Simulation summary

Crystal & Symmetry & System & Method & Remark & Result & observed \\
\hline
hexagonal Zr2N2Te & P6_3/mmc & +1% biaxial strain in the (0001) plane & DFT-HSE06 & - & density of states N(E) averaged over approximately EF ± 0.2 eV 0.040 states/eV per atom; E_strain 2.954 meV per atom; half-trace of the in-plane stress tensor (compression negative) 2.854 GPa & - \\
tetragonal Na3H2At & I4/mmm & - & DFT-r2SCAN & - & formation energy -0.66 eV/atom & - \\
monoclinic Zn4SSeTe2 & Cm & -3% uniaxial strain along [010] & DFT-HSE06 & - & maximum first-shell bond length around tellurium 2.661 Å; average lateral strain 0.813 % & - \\
CaCo2Si2 & I4/mmm & +3% uniaxial strain along [110], other dimensions held & DFT-r2SCAN & - & density of states N(E) averaged over approximately EF ± 0.2 eV 0.410 states/eV per atom; E_strain 10.90 meV per atom; tension-positive uniaxial stress 7.540 GPa & - \\
SnGe7 & R3 & - & PET-OMat-S (machine-learned potential) & - & V/N 23.0 Å^3/atom & - \\
rhombohedral ordered In0.5Al0.5Se & R3m & - & TASK & doubtful: the gap is so narrow that the bands may be inverted & electron effective mass 0.29 m₀ & - \\
TiAsPS6 & R3 & - & rVV10 & - & V/N 23.3 Å^3/atom & - \\
TaZr3Ga2 & Fmm2 & - & MACE-MPA-0 (machine-learned potential) & - & formation energy -0.38 eV/atom & - \\
Mg4STe3 & Cm & -2% biaxial strain in the (001) plane & PBEsol+D3(BJ) & - & calculated band-gap energy 1.90 eV & - \\
triclinic PN2F5 & P1 & - & SevenNet-l3i5+D3(BJ) (machine-learned potential) & doubtful: it relaxed to a cell whose proportions differ from the given one's by over 8% & formation energy -1.95 eV/atom & - \\
rhombohedral Na2ZrCl6 (sodium zirconium chloride) & R-3 & - & HSE06+D3 & - & lattice parameter a 6.874 Å; lattice constant c 17.55 Å; mass density 2.427 g/cm3; mean nearest-neighbour distance 2.544 Å & Na2ZrCl6 (P-3m1): density 2.34 g/cm³ \\
monoclinic Sn2RbCsO3 & C2 & - & DFT-r2SCAN & without LO-TO splitting & maximum zone-center phonon frequency (no LO-TO splitting) 670 cm-1 & - \\
tetragonal NaKCsH2F & I4mm & - & DFT-r2SCAN & - & V/N 22.6 Å^3/atom & - \\
monoclinic GaNaAs & C2/m & - & DFT-HSE06 & - & lattice parameter a 9.765 Å; cell length b 4.010 Å; lattice constant c 7.281 Å; mass density 3.962 g/cm3; mean nearest-neighbour distance 2.661 Å; ∠(a, c) of the conventional cell 99.69 deg & - \\
LaZnGa2 & R-3m & - & HSE12s & - & calculated band-gap energy 0.00 eV & - \\
AuCd-type IrMo & - & - & HSEsol & - & calculated band-gap energy 0.00 eV & band gap 0 eV (a metal, no gap) \\
orthorhombic CdZn2O3 & Immm & - & MACE-MPA-0 (machine-learned potential) & - & V/N 12.8 Å^3/atom & - \\
tetragonal MgBaSi3 & I-4m2 & - & DFT-HSE06 & without LO-TO splitting & maximum zone-center phonon frequency (no LO-TO splitting) 333 cm-1 & - \\
V4WRu & Cmmm & -1% biaxial strain in the (001) plane & DFT-r2SCAN & - & density of states N(E) averaged over approximately EF ± 0.2 eV 0.476 states/eV per atom; E_strain 3.349 meV per atom; half-trace of the in-plane stress tensor (compression negative) -4.094 GPa & - \\
rhombohedral InGa3BBi5 & R3m & - & BLYP & - & density of states N(E) averaged over approximately EF ± 0.2 eV 0.218 states/eV per atom & - \\
tetragonal AuPtTi & P4/nmm & - & SG4 & - & V/N 15.8 Å^3/atom & - \\
hexagonal PdTiS2 & P-6m2 & - & PET-OMat-S (machine-learned potential) & - & c44 21.88 GPa; ν (Hill average) 0.309; polycrystalline longitudinal elastic wave velocity vl 5.008 km/s; polycrystalline shear wave velocity 2.632 km/s; θD from elastic constants 334.1 K & - \\
rhombohedral Ge2Si7C & R3m & - & DFT-HSE06 & - & calculated band-gap energy 0.00 eV & - \\
BaSr3SbBr5 & Imm2 & -2.4% biaxial strain in the (010) plane & DFT-r2SCAN & - & V/N 36.5 Å^3/atom & - \\